Computed values

[r2SCAN meta-GGA] Sc3AlN4 (space group Cmmm), -1% biaxial strain in the (001) plane: strain energy E_s = 3.667 meV/atom, average of the two in-plane principal stresses (tension taken as positive) = -5.193 GPa
[r2SCAN meta-GGA] Cs3Ag2I (space group P4/mmm) (remark: doubtful): static dielectric constant ε_0 = 8.9
[DD-r2SCANH] Mg2ZnO3 (space group Cc, No. 9), -2.4% isotropic strain within the (001) plane: calculated smallest direct gap = 5.956 eV
[PET-OMat-S (machine-learned potential)] hexagonal cadmium(II) selenide, ε_biax = -1.5% in the (0001) plane, all other strains zero: strain energy E_s = 4.561 meV/atom, average of the two in-plane principal stresses (tension taken as positive) = -1.671 GPa